orthorhombic V4CN3 (#35) by HSE06 -> density of states within about 0.2 eV of the Fermi energy 0.464 states/eV per atom
orthorhombic iron rhodium (FeRh) (#51) by PBEsol+SOC (remark: not the ground state) -> calculated bandgap 0.00 eV